Computed values

The reaction [C6H4N3]* + Mo(CO)6 → [C6H4N3]Mo(CO)5* + CO at a full inhibitor layer of benzotriazole (bound by benzotriazole + OH* → C6H4N3* + H2O; 2.1 per nm²), less one molecule per cell, on amorphous SiO₂ surface bearing 4.1 OH groups per nm² (lateral cell area 1.45 nm², under 10 Pa of gas) was studied in transition-state theory on rev-vdW-DF2//r²SCAN+rVV10 (remark: not checked against measurements; from a constrained structure, not a true saddle; one patch of a glass that a learned potential made; the reference layer relaxed to a lower form; the slab has a lower form; with estimated vibrations), where its lg(r_net / s⁻¹) per site, competing pathways excluded, T = 150 °C equals -12.0, its lg(r_net / s⁻¹) per site, competing pathways excluded, T = 250 °C equals -9.7 and its lg(r_net / s⁻¹) per site, competing pathways excluded, T = 350 °C equals -8.0. Within transition-state theory on HSE06-D3(BJ)//r²SCAN+rVV10, the reaction [CH2O3S]H* + RuO4 → [CH2O3S]ORuO2(OH)* at a full inhibitor layer of methanesulfonic acid (bound by MeSO3H + NH2* → CH3SO3* + NH3; 3.4 per nm²) on amorphous Si3N4 with 4.3 NH2 and 4.3 NH per nm² (1.16 nm² cell, gas at 10 Pa) (remark: not checked against measurements; an unconfirmed saddle; its edge-sharing tetrahedra may be unusually reactive; one patch of a glass that a learned potential made; the slab has a lower form; with estimated vibrations) is found to have a lg(r_net / s⁻¹) per site, competing pathways excluded, T = 150 °C of -13.4, a lg(r_net / s⁻¹) per site, competing pathways excluded, T = 250 °C of -10.9 and a lg(r_net / s⁻¹) per site, competing pathways excluded, T = 350 °C of -9.1. The reaction Hf(OiPr)4 → C12H27HfO4* + H* (by C-H scission; Hf(OiPr)4 = tetraisopropoxohafnium) at a full inhibitor layer of aniline (bound by aniline → C6H6N* + ½ H2; 1.9 per nm²) on bare Ru(0001) surface (lateral cell area 1.57 nm², under 10 Pa of gas) was studied in transition-state theory on optB88-vdW//r²SCAN+rVV10 (remark: not checked against measurements; an unconfirmed saddle; assumes that the H is carried off; with estimated vibrations), where its lg(r_net / s⁻¹) per site, competing pathways excluded, T = 150 °C equals 0.8, its lg(r_net / s⁻¹) per site, competing pathways excluded, T = 250 °C equals 3.1 and its lg(r_net / s⁻¹) per site, competing pathways excluded, T = 350 °C equals 3.8. Within transition-state theory on r²SCAN+rVV10, the reaction MoO2Cl2 → MoO2Cl* + Cl* at a full inhibitor layer of trimethoxy(propyl)silane (bound by Si(nPr)(OMe)3 + H* → SiC5H13O2* + CH4O; 2.5 per nm²), less one molecule per cell, on amorphous HfO₂ surface bearing 6.7 OH groups per nm² (lateral cell area 1.19 nm², under 10 Pa of gas) (remark: not checked against measurements; from a constrained structure, not a true saddle; one patch of a glass that a learned potential made; the product can fall back, so it assumes a further step that takes 1 s; with estimated vibrations) is found to have a lg(r_net / s⁻¹) per site, competing pathways excluded, T = 250 °C of -1.6, a lg(r_net / s⁻¹) per site, competing pathways excluded, T = 400 °C of -3.0 and a lg(r_net / s⁻¹) per site, competing pathways excluded, T = 550 °C of -4.9. The reaction CoCp2 → Co(C5H5)* + C5H5* (CoCp2 = bis(cyclopentadienyl)cobalt) at a full inhibitor layer of butanethiol (bound by BuSH → C4H9S* + ½ H2; 6.1 per nm²) on bare Cu(111) surface (lateral cell area 1.48 nm², under 10 Pa of gas) was studied in transition-state theory on optB88-vdW//r²SCAN+rVV10 (remark: not checked against measurements; a surface atom is drawn up, over an unknown barrier; from a constrained structure, not a true saddle; the final products' energy is unknown; with estimated vibrations), where its lg(r_net / s⁻¹) per site, competing pathways excluded, T = 150 °C equals -30.6, its lg(r_net / s⁻¹) per site, competing pathways excluded, T = 250 °C equals -24.7 and its lg(r_net / s⁻¹) per site, competing pathways excluded, T = 350 °C equals -20.7. The reaction O-H* + MoO2Cl2 → O-MoO2Cl* + HCl at a full inhibitor layer of 2,2,6,6-tetramethyl-3,5-heptanedione (enol) (bound by Hthd + OH* → C11H19O2* + H2O; 1.8 per nm²), less one molecule per cell, on amorphous Al₂O₃ surface bearing 7.2 OH groups per nm² (lateral cell area 1.11 nm², under 10 Pa of gas) was studied in transition-state theory on HSE06-D3(BJ)//r²SCAN+rVV10 (remark: not checked against measurements; one patch of a glass that a learned potential made; the slab has a lower form; with estimated vibrations), where its lg(r_net / s⁻¹) per site, competing pathways excluded, T = 250 °C equals 4.2, its lg(r_net / s⁻¹) per site, competing pathways excluded, T = 400 °C equals 4.2 and its lg(r_net / s⁻¹) per site, competing pathways excluded, T = 550 °C equals 4.1. The reaction C5H13O2Si* + H2O → C5H14O3Si + H* at a full inhibitor layer of trimethoxy(propyl)silane (bound by Si(nPr)(OMe)3 + H* → SiC5H13O2* + CH4O; 2.0 per nm²) on amorphous TiO₂ surface bearing 4.1 OH groups per nm² (lateral cell area 1.46 nm², under 10 Pa of gas) was studied in transition-state theory on optB88-vdW//r²SCAN+rVV10 (remark: r2SCAN+rVV10 missed its lab check on layers' densities and losses; one patch of a glass that a learned potential made; the loss may only thin the layer; the reference surface relaxed to a lower form), where its lg(r_net / s⁻¹) per site, competing pathways excluded, T = 150 °C equals -9.5, its lg(r_net / s⁻¹) per site, competing pathways excluded, T = 250 °C equals -7.2, its lg(r_net / s⁻¹) per site, competing pathways excluded, T = 350 °C equals -6.1 and its lg(r_net / s⁻¹) per site, competing pathways excluded, T = 450 °C equals -5.3. The reaction [C4H9O3P]H* + HfCl4 → [C4H9O3P]HfCl3* + HCl at a full inhibitor layer of butylphosphonic acid (bound by BuPO3H2 → PC4H10O3* + ½ H2; 5.6 per nm²), less one molecule per cell, on bare TiN(100) (1.78 nm² cell, gas at 10 Pa) was studied in transition-state theory on r²SCAN+rVV10 (remark: not checked against measurements; an unconfirmed saddle; the separated products may be too high; with estimated vibrations), where its lg(r_net / s⁻¹) per site, competing pathways excluded, T = 150 °C equals -15.8, its lg(r_net / s⁻¹) per site, competing pathways excluded, T = 250 °C equals -12.9 and its lg(r_net / s⁻¹) per site, competing pathways excluded, T = 350 °C equals -11.0. Within transition-state theory on optB88-vdW//r²SCAN+rVV10, the reaction [C8H19O3P]* + Mo(CO)6 → [C8H19O3P]Mo(CO)5* + CO at a full inhibitor layer of octylphosphonic acid (bound by OctPO3H2 → PC8H18O3* + ½ H2; 5.4 per nm²) on bare W(110) (1.48 nm² cell, gas at 10 Pa) (remark: not checked against measurements; from a constrained structure, not a true saddle; the final products' energy is unknown; with estimated vibrations) is found to have a lg(r_net / s⁻¹) per site, competing pathways excluded, T = 150 °C of -78.0, a lg(r_net / s⁻¹) per site, competing pathways excluded, T = 250 °C of -63.6 and a lg(r_net / s⁻¹) per site, competing pathways excluded, T = 350 °C of -53.8.